Calculated properties

We ran GGA-PBEsol on TiW3N4 (No. 187) and found that its basal-plane ρe-ph at 300 K is 19.04 μΩ cm, its c-axis ρe-ph at 300 K is 180.4 μΩ cm, its λe-ph is 0.652 and its electronic mean free path at T = 300 K is 3.853 nm. We ran r²SCAN on MgY2Au (No. 123) and found that its basal-plane ρe-ph at 300 K is 36.47 μΩ cm, its c-axis ρe-ph at 300 K is 57.37 μΩ cm, its λe-ph is 0.545 and its electronic mean free path at T = 300 K is 3.637 nm. When fcc calcium metal (uniaxial strain ∥ [111]: -1.5%) is calculated with r²SCAN, the basal-plane ρe-ph at 300 K is 6.372 μΩ cm, the c-axis ρe-ph at 300 K is 5.997 μΩ cm, the λe-ph is 0.129 and the electronic mean free path at T = 300 K is 22.11 nm. Measurements on unstrained Ca (Fm-3m) find a resistivity of 3.45 μΩ cm (293 K, electrical conductivity). Measurements on unstrained Ca (fcc, Fm-3m) find a resistivity of 3.43 μΩ cm (273 K). When Hf2GeN (No. 194) (at the lattice parameters of Ti2GeN) is calculated with GGA-PBEsol, the basal-plane ρe-ph at 300 K is 8.315 μΩ cm, the c-axis ρe-ph at 300 K is 15.74 μΩ cm, the λe-ph is 0.367 and the electronic mean free path at T = 300 K is 10.69 nm. We ran GGA-PBEsol on HfTiB4 (No. 191) (superlattice with 1/1 periodicity) (remark: doubtful: two programs disagree under PBEsol) and found that its basal-plane ρe-ph at 300 K is 5.052 μΩ cm, its c-axis ρe-ph at 300 K is 7.624 μΩ cm and its λe-ph is 0.112. We ran r²SCAN on LaAuAlSi2 (No. 107) and found that its basal-plane ρe-ph at 300 K is 21.12 μΩ cm, its c-axis ρe-ph at 300 K is 59.80 μΩ cm, its λe-ph is 0.597 and its electronic mean free path at T = 300 K is 7.007 nm. We ran GGA-PBEsol on Ti2Ru (No. 139) and found that its basal-plane ρe-ph at 300 K is 14.70 μΩ cm, its c-axis ρe-ph at 300 K is 40.23 μΩ cm, its λe-ph is 0.399 and its electronic mean free path at T = 300 K is 5.395 nm. When TaNi (No. 129) (at the lattice parameters of TaPd) is calculated with GGA-PBEsol, the basal-plane ρe-ph at 300 K is 20.78 μΩ cm, the c-axis ρe-ph at 300 K is 36.84 μΩ cm, the λe-ph is 0.419 and the electronic mean free path at T = 300 K is 5.365 nm. We ran r²SCAN on Ag5Sn (No. 155) (at the lattice parameters of Pd5Sn) and found that its basal-plane ρe-ph at 300 K is 6.029 μΩ cm, its c-axis ρe-ph at 300 K is 6.009 μΩ cm, its λe-ph is 0.219 and its electronic mean free path at T = 300 K is 23.82 nm. When Ta3C2 (No. 167) is calculated with r²SCAN, the basal-plane ρe-ph at 300 K is 76.64 μΩ cm, the c-axis ρe-ph at 300 K is 36.95 μΩ cm, the λe-ph is 0.900 and the electronic mean free path at T = 300 K is 2.600 nm. When Ca5Mg (No. 189) is calculated with GGA-PBEsol (remark: doubtful), the basal-plane ρe-ph at 300 K is 41.79 μΩ cm, the c-axis ρe-ph at 300 K is 66.39 μΩ cm, the λe-ph is 0.120 and the electronic mean free path at T = 300 K is 13.47 nm. When ZrAuGa (No. 186) is calculated with r²SCAN, the basal-plane ρe-ph at 300 K is 43.48 μΩ cm, the c-axis ρe-ph at 300 K is 83.75 μΩ cm, the λe-ph is 0.265 and the electronic mean free path at T = 300 K is 14.41 nm.